First-principles data

At the r²SCAN level, weberite-type Ho3O7Ta shows a static dielectric constant ε0 of 21.9.